1. Na$_{2}$LiRh$_{3}$O$_{6}$ (sodium lithium rhodium oxide) in C2/m, #12, F dopant on an O site (F$_\text{O}$) (site 2 of 2), 1-in-18 replacement: DFT (r2SCAN) total spin moment per cell 1 μ_B, maximum atom-resolved spin moment 0.479 μ_B